1. Ti at the Σ7 symmetric tilt GB with (321) boundary plane and [-111] rotation axis in fcc Cu, 0.96 nm² per solute atom: r²SCAN (remark: not checked against measurements) E_seg^FS (substitutional site in bulk Cu → as-cleaved surface site, negative = bound) 0.14 eV